formula, case, functional, remark, surface-normal component of the infrared intensity per cell [km/mol]
clean 2×1-reconstructed Si(001) surface, "band of the C-H stretch of CH bonded to three Si (one mode per cell) at the reacting site after the step AsH3(g) → AsH2* + H* (at the two atoms of one dimer (bare Si and bare C)), 2.4 nm² cell", rev-vdW-DF2, not checked against measurements; the product may have lower forms, 0.0
amorphous SiO2 with 4.1 OH per nm², "band of the bend of CH bonded to two C and Ru (mixed with the C-C stretch of CH bonded to two C and Ru; the 3rd highest in wavenumber of 4 such; 2 modes per cell) at the reacting site before the step O-H* + O-Ru(C5H5)* → (O)2Ru* + CpH (earlier: RuCp2 binds at O-H and loses Cp as CpH), 1.5 nm² cell", r²SCAN+rVV10, "not checked against measurements; one small patch, and a learned potential made the glass", 7.2